LDA on r2SCAN+rVV10 geometries run on unsupported 6-cation-layer Hf0.5Zr0.5O2 (001) slab cleaved from the monoclinic P21/c phase, Hf and Zr in alternate planes, 2×1 cell, bare, doped with 1 Ce for Hf per 53 Å² cell, dopants in the second cation layer at the face with the lower vacuum level before doping (remark: the same calculation in r2SCAN+rVV10 missed its lab check) finished: segregation energy of Ce from the film's middle, negative if favorable = -0.049 eV per Ce